{"formula": "C2GeO4Si3", "sg": "C2", "xc": "PBE+D3(BJ)", "isotropic shear modulus μ (Hill approximation) [GPa]": 57.58, "VRH Young's modulus [GPa]": 136.8, "maximum zone-centre phonon frequency ω_max of the modelled cell [cm^-1]": 922.6, "Ge2CO2–Si2CO2 mixing energy (I-4m2 endmembers as reference) [meV atom⁻¹]": -0.263, "Poisson's ratio (Hill)": 0.188}
{"formula": "KLaO6Sn2", "sg": "P4/mmm", "xc": "PBE", "cell volume per atom [A^3/atom]": 13.9}
{"formula": "tetragonal spinel Mn3O4", "xc": "HSE06", "remark": "not the ground state", "calculated width of the largest electronic gap close to EF [eV]": 2.359, "calculated E_gap (HOMO-LUMO) [eV]": 2.359, "highest spin magnetic moment among all atomic sites [μ_B]": 4.061, "experimental value": "ordered moment = 3.05 μB (hausmannite, for Mn, 29 K, octahedral B site)"}
{"formula": "CrNaSe2", "sg": "R-3m", "xc": "TPSS", "highest spin magnetic moment among all atomic sites [μ_B]": 3.047, "experimental value": "ordered moment = 2.36 μB (for Cr, powder neutron diffraction)"}